Simulation summary

formula; system; theory; remark; result
a-SiO2 (4.1 OH/nm²); "reaction RuCpEt(CO)2 → Ru(C5H5)Et(CO)* + CO (RuCpEt(CO)2 = dicarbonyl(cyclopentadienyl)(ethyl)ruthenium) at a full inhibitor layer of (dimethylamino)trimethylsilane (bound by SiMe3(NMe2) + H* → SiC3H9* + C2H7N; 2.8 per nm²), less one molecule per cell,, surface cell area 1.45 nm², p = 10 Pa"; transition-state theory on ωB97M-V//r²SCAN+rVV10; "not checked against measurements; one patch of a glass that a learned potential made; the slab has a lower form; with estimated vibrations"; "log10 of the net rate per site in s⁻¹, ignoring competing reactions (150 °C) -17.8; log10 of the net rate per site in s⁻¹, ignoring competing reactions (250 °C) -14.6; log10 of the net rate per site in s⁻¹, ignoring competing reactions (350 °C) -12.4"
pristine W(110); "reaction Hf(NMe2)4 → C8H23HfN4* + H* (by C-H scission; Hf(NMe2)4 = tetrakis(dimethylamido)hafnium) at a full inhibitor layer of ethanethiol (bound by EtSH → C2H5S* + ½ H2; 6.1 per nm²), surface cell area 1.48 nm², p = 10 Pa"; transition-state theory on r²SCAN+rVV10; "not checked against measurements; assumes that the H is carried off; other bonds change too; the inhibitors move aside, over an unknown barrier; with estimated vibrations"; "log10 of the net rate per site in s⁻¹, ignoring competing reactions (150 °C) -26.2; log10 of the net rate per site in s⁻¹, ignoring competing reactions (250 °C) -22.5; log10 of the net rate per site in s⁻¹, ignoring competing reactions (350 °C) -19.9"
non-crystalline Si3N4 with 4.3 surface NH2 and 4.3 surface NH per square nanometer; "reaction [C7H5O2]* + Ru(EtCp)2 → EtCp* + [C7H5O2]Ru(EtCp) (Ru(EtCp)2 = bis(ethylcyclopentadienyl)ruthenium) at a full inhibitor layer of benzoic acid (bound by PhCOOH + NH2* → C7H5O2* + NH3; 4.3 per nm²), surface cell area 1.16 nm², p = 10 Pa"; transition-state theory on HSE06-D3(BJ)//r²SCAN+rVV10; "not checked against measurements; from a constrained structure, not a true saddle; its edge-sharing tetrahedra may be unusually reactive; one patch of a glass that a learned potential made; the final products' energy is unknown; the slab has a lower form; with estimated vibrations"; "log10 of the net rate per site in s⁻¹, ignoring competing reactions (150 °C) -124.5; log10 of the net rate per site in s⁻¹, ignoring competing reactions (250 °C) -101.0; log10 of the net rate per site in s⁻¹, ignoring competing reactions (350 °C) -85.0"
bare Ru(0001); "reaction C2H3O2* + H2 → AcOH + H* at a full inhibitor layer of acetic acid (bound by AcOH → C2H3O2* + ½ H2; 7.6 per nm²), 1.57 nm² cell, gas at 10 Pa"; transition-state theory on rev-vdW-DF2//r²SCAN+rVV10; "r2SCAN+rVV10 missed its lab check on layers' densities and losses; includes a rearrangement of the surface"; "log10 of the net rate per site in s⁻¹, ignoring competing reactions (150 °C) -14.6; log10 of the net rate per site in s⁻¹, ignoring competing reactions (250 °C) -11.4; log10 of the net rate per site in s⁻¹, ignoring competing reactions (350 °C) -9.1; log10 of the net rate per site in s⁻¹, ignoring competing reactions (450 °C) -7.5"
amorphous Al2O3 with 7.2 OH per nm²; "reaction Mo(CO)6 → Mo(CO)5* + CO at a full inhibitor layer of isopropanol (bound by iPrOH + OH* → C3H7O* + H2O; 3.6 per nm²), 1.11 nm² cell, gas at 10 Pa"; transition-state theory on ωB97M-V//r²SCAN+rVV10; "not checked against measurements; a surface atom is drawn up, over an unknown barrier; from a constrained structure, not a true saddle; one patch of a glass that a learned potential made; the final products' energy is unknown; the slab has a lower form; with estimated vibrations"; "log10 of the net rate per site in s⁻¹, ignoring competing reactions (150 °C) -49.6; log10 of the net rate per site in s⁻¹, ignoring competing reactions (250 °C) -40.2; log10 of the net rate per site in s⁻¹, ignoring competing reactions (350 °C) -33.7"